dissociation of adsorbed Si3H8 into adsorbed SiH3SiH2SiH2 and H on the Cl-covered, Si-terminated NbSi2(10-12) surface (9.1 Cl nm⁻²), A = 1.53 nm² / r²SCAN+rVV10//rev-vdW-DF2 (remark: the same calculation in rev-vdW-DF2 missed its lab check on clean surfaces' barriers; the surface itself rearranges; the layer rearranges into a lower form than its reference; the layer rearranges into a higher form than its reference, and a lower one may exist; the layer has a lower arrangement that the search missed; the search may have missed a lower arrangement of the layer; may include a further rebuilding of the surface; the barrier may be far too high, as the top wasn't joined to the reactant; getting through the layer probably has a higher barrier; no saddle, as the path falls straight to the products; further bonds break past the saddle) / E_max(proposed path) − E(separately adsorbed products): 1.48 eV
elementary step MoF4* → MoF3* + F* on the Si-terminated (110) surface of Mo3Si at a preadsorbed Si coverage of 17.7 nm⁻², A = 1.35 nm² / rev-vdW-DF2 (remark: this method missed its lab check on clean surfaces' barriers; an adsorbed state may be short-lived; the surface itself rearranges; the search may have missed a lower arrangement of the layer; no saddle, as the path falls straight to the products; the top lies below the separated reactants or products) / E_max(proposed path) − E(separately adsorbed products): 1.37 eV
the reaction O3* → O2* + O* on Ir(111) precovered with 1.9 hfac per nm², 1.61 nm² cell, hfac: hexafluoroacetylacetonate / RPBE//rev-vdW-DF2 (remark: no saddle, as the path falls straight to the products; the top lies below the separated reactants or products) / E_max(proposed path) − E(separately adsorbed products): 2.00 eV / apparent activation energy along the proposed path, relative to the reactant in the gas phase: -1.33 eV
reaction SiH2I2* → SiHI2* + H* on Ni-terminated δ-Ni2Si(100) (axes b < a < c) precovered with 5.7 CO per nm², A = 1.05 nm² / rev-vdW-DF2 (remark: this method missed its lab check on clean surfaces' barriers; the layer rearranges into a higher form than its reference, and a lower one may exist; no saddle was found on the path) / E_max(proposed path) − E(separately adsorbed products): 0.29 eV / apparent activation energy along the proposed path, relative to the reactant in the gas phase: -1.65 eV / highest energy along the proposed pathway minus the clean-surface value, both relative to the gas phase: 0.81 eV
Al(CH3)3_ads → Al(CH3)2_ads + CH3_ads on the Al/Ir-terminated (110) face of IrAl (areal density of preadsorbed Ir = 15.6 nm⁻²), A = 1.02 nm² / rev-vdW-DF2 (remark: this method missed its lab check on clean surfaces' barriers; an adsorbed state may be short-lived; no saddle, as the path falls straight to the products; a reactant or product has no intact minimum) / E_max(proposed path) − E(separately adsorbed products): 0.21 eV
Si2H6(ads) → 2 SiH3(ads) on Mo(321) with 5.4 preadsorbed Si atoms per nm², A = 1.11 nm² / RPBE//rev-vdW-DF2 (remark: an adsorbed state may be short-lived; the barrier may be far too high, as the top wasn't joined to the reactant; no saddle, as the path falls straight to the products; further bonds break past the saddle) / E_max(proposed path) − E(separately adsorbed products): 1.67 eV
reaction SiH4* → SiH3* + H* on Ru/Si-terminated CsCl-type RuSi(110) with 16.5 Ru per nm² preadsorbed, A = 0.97 nm² / RPBE//rev-vdW-DF2 (remark: the program warned about an electronic state; no saddle, as the path falls straight to the products; a reactant or product has no intact minimum; further bonds break past the saddle) / E_max(proposed path) − E(separately adsorbed products): 0.22 eV / apparent activation energy along the proposed path, relative to the reactant in the gas phase: -1.98 eV
the reaction Si3H8* → SiH3SiH2* + SiH3* on Si-terminated TaSi2(10-12) precovered with 15.7 F per nm², 1.53 nm² cell / RPBE//rev-vdW-DF2 (remark: the surface itself rearranges; the layer rearranges into a lower form than its reference; an adsorbed state may be short-lived; the layer has a lower arrangement that the search missed; counts from the reactant's rearranged layer; the search may have missed a lower arrangement of the layer; may include a further rebuilding of the surface; no saddle, and the path may rise further) / E_max(proposed path) − E(separately adsorbed products): 2.61 eV